Calculations on MoO2Cl2* → MoOCl2* + O* on Mo(110) precovered with 3.6 CH3/nm² (1.12 nm² cell) with optB88-vdW//rev-vdW-DF2 (remark: the same calculation in rev-vdW-DF2 missed its lab check on clean surfaces' barriers) yield an activation barrier from the adsorbed reactant of 0.14 eV.